{"compound": "amorphous SiO2 with 4.1 × 10¹⁴ F atoms/cm²", "system": "Mo(CO)6 adsorbed, 1.45 nm² cell", "method": "transition-state theory on rev-vdW-DF2//r2SCAN+rVV10", "remark": "not checked against measurements; one patch of a glass that a learned potential made; the slab has a lower form", "log10 of the rate constant of molecular desorption in s⁻¹ (150 °C)": 12.5}
{"compound": "bare TiN(100)", "system": "dicarbonyl(methylcyclopentadienyl)(nitrosyl)molybdenum adsorbed on a full inhibitor layer of acetylacetone (enol) (bound by Hacac → C5H7O2* + ½ H2; 3.4 per nm²), less one molecule per cell,, 1.78 nm² cell", "method": "transition-state theory on r2SCAN+rVV10", "remark": "not checked against measurements; it binds more strongly between the inhibitors; with estimated vibrations", "log10 of the rate constant of molecular desorption in s⁻¹ (150 °C)": 12.2}
{"compound": "Ru(0001) (clean surface)", "system": "(1-ethyl-1,4-cyclohexadiene)(ethylbenzene)ruthenium adsorbed on a full inhibitor layer of 3-hexyne (bound by hexyne → C6H9* + ½ H2; 3.2 per nm²), 1.57 nm² cell", "method": "transition-state theory on rev-vdW-DF2//r2SCAN+rVV10", "remark": "not checked against measurements; with estimated vibrations", "log10 of the rate constant of molecular desorption in s⁻¹ (150 °C)": 12.4}
{"compound": "a-HfO2 (6.7 OH/nm²)", "system": "tetrakis(dimethylamido)hafnium adsorbed on a full inhibitor layer of acetylacetone (enol) (bound by Hacac + OH* → C5H7O2* + H2O; 3.3 per nm²), 1.19 nm² cell", "method": "transition-state theory on rev-vdW-DF2//r2SCAN+rVV10", "remark": "not checked against measurements; one patch of a glass that a learned potential made; with estimated vibrations", "log10 of the rate constant of molecular desorption in s⁻¹ (150 °C)": 12.9}
{"compound": "Cu(111) (clean surface)", "system": "methoxo(methyl)bis(methylcyclopentadienyl)hafnium adsorbed on a full inhibitor layer of ethanol (bound by EtOH → C2H5O* + ½ H2; 4.7 per nm²), 1.48 nm² cell", "method": "transition-state theory on optB88-vdW//r2SCAN+rVV10", "remark": "not checked against measurements; with estimated vibrations", "log10 of the rate constant of molecular desorption in s⁻¹ (150 °C)": 10.0, "log10 of the rate constant of molecular desorption in s⁻¹ (250 °C)": 11.7, "log10 of the rate constant of molecular desorption in s⁻¹ (350 °C)": 12.8}
{"compound": "amorphous Al2O3 with 7.2 OH per nm²", "system": "full inhibitor layer of N,N-dimethylaniline (bound by PhNMe2 → PhNMe2*), 1.11 nm² cell, 0.9 molecules per nm²", "method": "transition-state theory on ωB97M-V//r2SCAN+rVV10", "remark": "r2SCAN+rVV10 missed its lab check on layers' densities and losses; another form might fill its gaps; one patch of a glass that a learned potential made; the slab has a lower form; this layer may not form", "log10 of the rate constant of molecular desorption in s⁻¹ (150 °C)": 2.2, "log10 of the rate constant of molecular desorption in s⁻¹ (250 °C)": 5.5, "log10 of the rate constant of molecular desorption in s⁻¹ (350 °C)": 7.7, "log10 of the rate constant of molecular desorption in s⁻¹ (450 °C)": 9.3}
{"compound": "β-Si3N4(0001) with 6.0 OH and 6.0 NH per nm²", "system": "H2 adsorbed on a full inhibitor layer of bis(dimethylamino)dimethylsilane (bound by SiMe2(NMe2)2 + H* → SiC4H12N* + C2H7N; 2.0 per nm²), 1.50 nm² cell", "method": "transition-state theory on optB88-vdW//r2SCAN+rVV10", "remark": "r2SCAN+rVV10 missed its lab check on layers' densities and losses; the slab has a lower form", "log10 of the rate constant of molecular desorption in s⁻¹ (150 °C)": 11.2, "log10 of the rate constant of molecular desorption in s⁻¹ (250 °C)": 11.2, "log10 of the rate constant of molecular desorption in s⁻¹ (350 °C)": 11.1, "log10 of the rate constant of molecular desorption in s⁻¹ (450 °C)": 11.1}
{"compound": "W(110) (clean surface)", "system": "isopropoxodimethylaluminium adsorbed on a full inhibitor layer of bis(dimethylamino)dimethylsilane (bound by SiMe2(NMe2)2 → SiC4H12N* + C2H6N*; 1.3 per nm²), 1.48 nm² cell", "method": "transition-state theory on rev-vdW-DF2//r2SCAN+rVV10", "remark": "not checked against measurements; with estimated vibrations", "log10 of the rate constant of molecular desorption in s⁻¹ (150 °C)": 12.9}
{"compound": "Cl-capped silicon (100)-(2×1) surface, one Cl on each atom of the dimers", "system": "aniline adsorbed, 1.18 nm² cell", "method": "transition-state theory on optB88-vdW//r2SCAN+rVV10", "remark": "not checked against measurements", "log10 of the rate constant of molecular desorption in s⁻¹ (150 °C)": 11.7, "log10 of the rate constant of molecular desorption in s⁻¹ (250 °C)": 12.6}